First-principles data

- AlGe2Ni9 in P4/mmm, neutral V_Al center, 48-atom supercell, referenced to the pure elements: r2SCAN meta-GGA E_f 3.73 eV
- TiB in Cmcm, (100) surface, 4.9 Å film: r2SCAN meta-GGA density of states within about 0.2 eV of the Fermi energy 0.775 states/eV per atom